[DFT (r2SCAN)] Os2Sn3 [Pbcn]: shear modulus = 73 GPa, Young's modulus = 191 GPa
[Boltzmann equation in r2SCAN+U] K2NiO2 [I4/mmm, tetragonal] (remark: without scattering by spins): ratio of the best direction's lattice thermal conductivity to the worst's at 300 K by the Boltzmann equation in r2SCAN+U = 1.47, lattice thermal conductivity in its worst direction at 300 K by the Boltzmann equation in r2SCAN+U = 3.26 W/(m K), mean lattice thermal conductivity at 300 K by the Boltzmann equation in r2SCAN+U = 3.78 W/(m K), mean lattice thermal conductivity in r2SCAN+U at 300 K in grains of 20 nm = 2.16 W/(m K)
[r2SCANh] orthorhombic InVO4: calculated least direct gap = 4.55 eV, density = 4.73 g/cm³, energy above competing phases = -46 meV/atom; vs observed: InVO4 (phase not stated): density 4.61 g/cm³ (crystalline phase)
[DFT (r2SCAN)] Zr6CuPb2 [P-62m, hexagonal], (10-10) surface: surface energy = 1.60 J/m2
[the bands' velocities (r2SCAN, with PBEsol's spin-orbit correction)] HfZr2N3 [P-3m1], spin-orbit: if heavy: plasma energy in r2SCAN, with any correction for spin-orbit coupling = 8.06 eV
[r2SCAN+rVV10] MgZr6O12 [R-3, rhombohedral]: lowest optical vibration at Γ = -98 cm⁻¹, highest vibration at Γ, without the longitudinal shift = 633 cm⁻¹
[Boltzmann equation in the hybrid HSE06] Gd3CuO6 [P-1], temperature: 300 (remark: without scattering by spins): mean lattice thermal conductivity at 300 K by the Boltzmann equation in HSE06 = 3.52 W/(m K), lattice thermal conductivity in its worst direction at 300 K by the Boltzmann equation in HSE06 = 2.96 W/(m K), ratio of the best direction's lattice thermal conductivity to the worst's at 300 K by the Boltzmann equation in HSE06 = 1.30
[linear response in r2SCAN] Ca3Tl4 [R-3, rhombohedral]: electron-phonon coupling λ in r2SCAN = 0.66
[r2SCAN+rVV10] Sc4IrTe [Pnma, orthorhombic]: shear modulus = 41 GPa, Young's modulus = 105 GPa
[r2SCAN+DMFT at 600 K, paramagnetic] perovskite SrVO3, double counting: following, kelvin: 600: paramagnet's gap by DMFT = 0.0 eV
[r2SCAN+rVV10] LaBiO3 [R3c, rhombohedral]: lattice thermal conductivity in its best direction at 300 K by the Boltzmann equation in r2SCAN = 2.81 W/(m K)
[DD-RSH-CAM] SiS2 [P21/c, monoclinic]: calculated excess of the least direct gap over the band gap by DD-RSH-CAM = 0.00 eV